Calculations on YNi5 (P6/mmm) (+3% biaxial strain in the (0001) plane, other dimensions held) with DFT (PBEsol) yield a near-Fermi-level density of states (DOS, window half-width ≈ 0.2 eV) of 1.092 states/eV per atom, a spin polarization near E_F of -28.52 %, a maximum site-projected spin moment of 0.351 μB, a strain energy of 25.15 meV/atom and an avg. in-plane stress (+ = tension) of 9.874 GPa.

Calculations on CrAl2B2 (Imm2) with DFT (r2SCAN) (remark: doubtful: it includes the strain energy of another functional's geometry) yield a ΔH_f of 0.14 eV/atom.

Calculations on Pb3S2Se (P-3m1) with SevenNet-0 (machine-learned potential) yield a ΔH_f of -0.55 eV/atom.

Calculations on Ge3Sc2Se3Te3 (C2/m) with B3LYP (remark: doubtful: the step to a band edge, which was taken from another method's bands, may not hold here) yield a calculated energy band gap of 1.34 eV.